Si on Al's site in a stack of amorphous Al2O3 between Mo(110) electrodes with 6.2 more O per nm², 2.9 Å from the electrode's outer plane at interface 1, at a site bonded to 5 O, 8.9×10¹³ per cm² by DFT-PBEsol (remark: one site in one model; includes another atom's leaving its site) → Bader electron transfer from the defect to the electrode 0.36, Q_Bader(Si) 3.23 e
N substituting for O in an orthorhombic Hf0.5Zr0.5O2 stack between TiN(111) electrodes with 5.6 nm⁻² excess O, site coordinated to 3 Ti and 1 Zr, 1.3 Å from the electrode's surface plane at interface 2, 6.3×10¹³ cm⁻² by DFT-HSE06 (remark: one site in one model; run without spin) → Bader electron transfer from the defect to the electrode -0.35, Q_Bader(N) -1.77 e
substitutional N at the O site in an amorphous HfO2 stack between TiN(001) electrodes, site coordinated to 2 Hf and 1 Ti, 2.4 Å from the electrode's surface plane at interface 1, 8.6×10¹³ cm⁻² by LAK (remark: one site in one model; includes another atom's leaving its site) → Bader electron transfer from the defect to the electrode -0.43, Q_Bader(N) -1.79 e